[the study of adsorption in HSE06 (starting from r2SCAN+rVV10's structures)] Cd2Sn2SbP3(100) surface (space group No. 5): E_ads of CO (HSE06) = -0.14 eV
[the study of adsorption in HSE06 (starting from r2SCAN's structures)] VMo (space group Cmmm), (111) surface: E_ads of CO (HSE06) = -2.375 eV
[the study of adsorption in HSE06 (starting from r2SCAN+rVV10's structures)] NbP(103) surface (space group No. 109): E_ads of CO (HSE06) = -2.70 eV
[the study of adsorption in HSE06 (starting from r2SCAN's structures)] chalcopyrite ZnGeP2(110) surface (space group No. 122): E_ads of CO (HSE06) = -0.24 eV